Simulation summary

When the Pb_Li defect in LiBaBO3 (P21/c) (substituted fraction x = 1/4) is calculated with TASK, the calculated largest E_g near the Fermi energy is 2.351 eV and the calculated gap between the highest occupied and lowest unoccupied levels is 2.095 eV.
When the Bi_Si defect in beta-cristobalite silicon(IV) oxide (I-42d) (12.5% Bi substitution) is calculated with B1WC, the calculated largest E_g near the Fermi energy is 4.047 eV, the calculated gap between the highest occupied and lowest unoccupied levels is 1.614 eV, the total magnetic moment per cell is 1 μ_B and the largest local spin magnetic moment μ_spin is 0.162 μ_B. In the lab, undoped SiO2 (quartz, P3121) shows a band gap of 9.0 eV (approximate).
When As2Se3 (arsenic(III) selenide) (C2/m) is calculated with LDA, the calculated largest E_g near the Fermi energy is 0.353 eV and the calculated gap between the highest occupied and lowest unoccupied levels is 0.353 eV. Experiment gives As2Se3 (phase not stated) an optical gap of 1.78 eV (single crystal, 298 K, photon energy where absorption coefficient is 100 cm-1).
When the Vac_Te^0 defect (site 1 of 6) in Cd3Hg2ZnTe6 (P1) (supercell of 36 atoms) is calculated with MN12-SX, the calculated largest E_g near the Fermi energy is 1.499 eV and the calculated gap between the highest occupied and lowest unoccupied levels is 1.499 eV.
When HgZnSeTe (P-4m2) is calculated with r2SCAN0+SOC, the calculated largest E_g near the Fermi energy is 1.407 eV and the calculated gap between the highest occupied and lowest unoccupied levels is 1.407 eV.
When In5Ga3Se7S (P1) is calculated with HSE06+D3(BJ), the calculated largest E_g near the Fermi energy is 1.372 eV and the calculated gap between the highest occupied and lowest unoccupied levels is 1.372 eV.
When the K_Cs defect (site 1 of 2) in Cs3RhF6 (R-3) (substituted fraction x = 1/9) is calculated with HSE06 (remark: doubtful: it relaxed to a cell whose proportions differ from the given one's by over 8%), the calculated largest E_g near the Fermi energy is 4.672 eV and the calculated gap between the highest occupied and lowest unoccupied levels is 4.672 eV.
When the Vac_Bi^0 defect in BiCrF6 (R-3) (supercell of 32 atoms) is calculated with DSH (remark: doubtful), the calculated largest E_g near the Fermi energy is 5.492 eV.
We ran HSE06 on the Vac_Zn^0 defect (site 1 of 7) in Zn7S5SeTe (R3m) (supercell of 42 atoms) and found that its calculated largest E_g near the Fermi energy is 1.714 eV and its calculated gap between the highest occupied and lowest unoccupied levels is 0.000 eV.
We ran HSE06 on Na3Ag3Mn3Te5S (P3) (dopants on mutually distant sites) (remark: not the ground state) and found that its calculated largest E_g near the Fermi energy is 1.063 eV, its calculated gap between the highest occupied and lowest unoccupied levels is 1.063 eV, its total magnetic moment per cell is 30 μ_B, its largest local spin magnetic moment μ_spin is 4.572 μ_B and its energy of the pair relative to the two isolated defects is -0.042 eV.
When the Sn_In defect (site 3 of 3) in In2GaN3 (P-4m2) (substituted fraction x = 1/16) is calculated with HSE06, the calculated largest E_g near the Fermi energy is 0.800 eV and the calculated gap between the highest occupied and lowest unoccupied levels is 0.000 eV.
When Fe substituting for Zr in ZrV2O7 (Pa-3) (1 in 4) is calculated with DD-r2SCANH (remark: doubtful), the calculated largest E_g near the Fermi energy is 2.901 eV and the calculated gap between the highest occupied and lowest unoccupied levels is 2.901 eV. In the lab, undoped ZrV2O7 (Pa-3) shows an optical gap of 2.05 eV (ceramic, 298 K, UV-vis absorption).
We ran HSE06 on the Vac_Pb^0 defect (next to 2 Se and 4 Te) in Pb4SeTe3 (Cmmm) (supercell of 32 atoms) and found that its calculated largest E_g near the Fermi energy is 1.060 eV and its calculated gap between the highest occupied and lowest unoccupied levels is 0.000 eV.
When the Se_S defect in Cu2ZnGeS2Te2 (C2) (substituted fraction x = 1/8) is calculated with r2SCAN+D3(BJ), the calculated largest E_g near the Fermi energy is 0.340 eV and the calculated gap between the highest occupied and lowest unoccupied levels is 0.340 eV.
When the Zn_Al defect in HfAuAl (F-43m) (substituted fraction x = 1/16) is calculated with r2SCAN, the calculated largest E_g near the Fermi energy is 0.782 eV and the calculated gap between the highest occupied and lowest unoccupied levels is 0.000 eV.
We ran HSE06 on N substituting for O (site 8 of 8) in Ta3NbO10 (Cm) (10% N) and found that its calculated largest E_g near the Fermi energy is 2.612 eV, its calculated gap between the highest occupied and lowest unoccupied levels is 2.612 eV, its total magnetic moment per cell is 1 μ_B and its largest local spin magnetic moment μ_spin is 0.603 μ_B.